{"compound": "SrSnN2", "space_group": "I-42d", "method": "PBEsol+D3(BJ)", "conduction-band effective mass [m0]": 0.22}
{"compound": "Ga3BP3Sb", "space_group": "No. 38", "method": "r2SCAN+D3(BJ)", "remark": "doubtful", "conduction-band effective mass [m0]": 0.32}
{"compound": "LiAgGa2S4", "space_group": "No. 82", "method": "r²SCAN", "conduction-band effective mass [m0]": 0.26}
{"compound": "BaAuH3", "space_group": "No. 160", "method": "HSE12s", "conduction-band effective mass [m0]": 0.32}